Simulation summary

transition-state theory on ωB97M-V//r2SCAN+rVV10 run on amorphous Al2O3 with 7.2 OH per 100 Å² of surface, reaction O-[C3H9Si]* + HfCl4 → O-HfCl3* + [C3H9Si]Cl at a full inhibitor layer of (dimethylamino)trimethylsilane (bound by SiMe3(NMe2) + H* → SiC3H9* + C2H7N; 2.7 per nm²), 1.11 nm² cell, gas at 10 Pa (remark: not checked against measurements; one patch of a glass that a learned potential made; the slab has a lower form; with estimated vibrations) finished: common logarithm of the net per-site reaction rate in s⁻¹ at 150 °C, competition from other reactions ignored = -4.7, common logarithm of the net per-site reaction rate in s⁻¹ at 250 °C, competition from other reactions ignored = -4.1, common logarithm of the net per-site reaction rate in s⁻¹ at 350 °C, competition from other reactions ignored = -3.7
transition-state theory on HSE06-D3(BJ)//r2SCAN+rVV10 run on amorphous HfO2 with 6.7 OH per nm², reaction [C2H3O2]* + Hf(OtBu)4 → OtBu* + [C2H3O2]Hf(OtBu)3* (Hf(OtBu)4 = tetrakis(tert-butoxo)hafnium) at a full inhibitor layer of acetic acid (bound by AcOH + OH* → C2H3O2* + H2O; 6.7 per nm²), 1.19 nm² cell, gas at 10 Pa (remark: not checked against measurements; crowded by its periodic images; from a constrained structure, not a true saddle; one patch of a glass that a learned potential made; other bonds change too; the product can fall back, so it assumes a further step that takes 1 s; with estimated vibrations) finished: common logarithm of the net per-site reaction rate in s⁻¹ at 150 °C, competition from other reactions ignored = -31.6, common logarithm of the net per-site reaction rate in s⁻¹ at 250 °C, competition from other reactions ignored = -29.6, common logarithm of the net per-site reaction rate in s⁻¹ at 350 °C, competition from other reactions ignored = -28.3
transition-state theory on rev-vdW-DF2//r2SCAN+rVV10 run on bare Cu(111) surface, reaction phenol → C6H5O* + H* (by C-H scission), 0.88 nm² cell, gas at 10 Pa (remark: this method missed its lab check on sticking probabilities; assumes that the H is carried off; with estimated vibrations) finished: common logarithm of the net per-site reaction rate in s⁻¹ at 150 °C, competition from other reactions ignored = -8.5, common logarithm of the net per-site reaction rate in s⁻¹ at 250 °C, competition from other reactions ignored = -7.0, common logarithm of the net per-site reaction rate in s⁻¹ at 350 °C, competition from other reactions ignored = -5.8, common logarithm of the net per-site reaction rate in s⁻¹ at 450 °C, competition from other reactions ignored = -5.0
transition-state theory on optB88-vdW//r2SCAN+rVV10 run on amorphous SiO2 with 4.1 OH per 100 Å² of surface, reaction O-[C4H12NSi]* + HfCl4 → O-HfCl3* + [C4H12NSi]Cl at a full inhibitor layer of bis(dimethylamino)dimethylsilane (bound by SiMe2(NMe2)2 + H* → SiC4H12N* + C2H7N; 2.1 per nm²), less one molecule per cell,, 1.45 nm² cell, gas at 10 Pa (remark: not checked against measurements; one patch of a glass that a learned potential made; the reference layer relaxed to a lower form; the slab has a lower form; with estimated vibrations) finished: common logarithm of the net per-site reaction rate in s⁻¹ at 150 °C, competition from other reactions ignored = -7.6, common logarithm of the net per-site reaction rate in s⁻¹ at 250 °C, competition from other reactions ignored = -6.3, common logarithm of the net per-site reaction rate in s⁻¹ at 350 °C, competition from other reactions ignored = -5.4
transition-state theory on rev-vdW-DF2//r2SCAN+rVV10 run on bare Ru(0001) surface, reaction [C6H13S]* + Ru(tmm)(CO)3 → [C6H13S]Ru(tmm)(CO)2* + CO (Ru(tmm)(CO)3 = tricarbonyl(trimethylenemethane)ruthenium) at a full inhibitor layer of hexanethiol (bound by HexSH → C6H13S* + ½ H2; 5.7 per nm²), 1.57 nm² cell, gas at 10 Pa (remark: not checked against measurements; a higher saddle may lie on the way; a spectator ligand has slipped on or left its metal; from a constrained structure, not a true saddle; with estimated vibrations) finished: common logarithm of the net per-site reaction rate in s⁻¹ at 150 °C, competition from other reactions ignored = -32.5, common logarithm of the net per-site reaction rate in s⁻¹ at 250 °C, competition from other reactions ignored = -26.5, common logarithm of the net per-site reaction rate in s⁻¹ at 350 °C, competition from other reactions ignored = -22.5
transition-state theory on rev-vdW-DF2//r2SCAN+rVV10 run on bare W(110) surface, reaction WOCl4 → WOCl* + Cl* + Cl* + Cl* (in which further bonds part too), 1.13 nm² cell, gas at 10 Pa (remark: this method missed its lab check on sticking probabilities; an upper limit; no saddle was found; other bonds change too; the adsorbed molecule has a nearly broken bond) finished: common logarithm of the net per-site reaction rate in s⁻¹ at 150 °C, competition from other reactions ignored = 4.1, common logarithm of the net per-site reaction rate in s⁻¹ at 250 °C, competition from other reactions ignored = 4.1, common logarithm of the net per-site reaction rate in s⁻¹ at 350 °C, competition from other reactions ignored = 4.1, common logarithm of the net per-site reaction rate in s⁻¹ at 450 °C, competition from other reactions ignored = 4.0
transition-state theory on r2SCAN+rVV10 run on a-Si3N4 with 4.3 NH2/nm² and 4.3 NH/nm², reaction Si(OH)(OtBu)3 → C12H27O4Si* + H* (by O-H scission, opening one of the surface's Si-N bonds; Si(OH)(OtBu)3 = tris(tert-butoxy)(hydroxy)silane), 1.16 nm² cell, gas at 10 Pa (remark: this method missed its lab check on sticking probabilities; a lower path may exist; crowded by its periodic images; its edge-sharing tetrahedra may be unusually reactive; one patch of a glass that a learned potential made; the product can fall back, so it assumes a further step that takes 1 s; the slab has a lower form) finished: common logarithm of the net per-site reaction rate in s⁻¹ at 150 °C, competition from other reactions ignored = 1.9, common logarithm of the net per-site reaction rate in s⁻¹ at 250 °C, competition from other reactions ignored = 0.6, common logarithm of the net per-site reaction rate in s⁻¹ at 350 °C, competition from other reactions ignored = -2.0, common logarithm of the net per-site reaction rate in s⁻¹ at 450 °C, competition from other reactions ignored = -4.0
transition-state theory on r2SCAN+rVV10 run on bare Mo(110), reaction MoO2Cl2 → MoO2Cl2* (between the inhibitors) at a full inhibitor layer of ethanethiol (bound by EtSH → C2H5S* + ½ H2; 5.9 per nm²), less one molecule per cell,, 1.54 nm² cell, gas at 10 Pa (remark: not checked against measurements; from a constrained structure, not a true saddle; the adsorbed precursor is ionized, so this holds only at about one per cell; the top may be a constrained point on the way into the layer; with estimated vibrations) finished: common logarithm of the net per-site reaction rate in s⁻¹ at 250 °C, competition from other reactions ignored = 4.2, common logarithm of the net per-site reaction rate in s⁻¹ at 400 °C, competition from other reactions ignored = 4.2, common logarithm of the net per-site reaction rate in s⁻¹ at 550 °C, competition from other reactions ignored = 4.1